Calculated properties

| Formula | Symmetry | Method | Result |
|---|---|---|---|
| CsNaTeBr4Cl2 | C2 | HSE12 | Debye temperature from elastic constants 97.22 K |
| tetragonal Zr₄Au | I4/mmm, No. 139 | EAM (force field) | elastic stiffness c44 42.08 GPa; polycrystalline Poisson's ratio ν (Hill average) 0.385; longitudinal sound velocity vl (polycrystalline) 4.056 km s⁻¹; vt (polycrystal) 1.756 km s⁻¹; Debye temperature from elastic constants 208.8 K |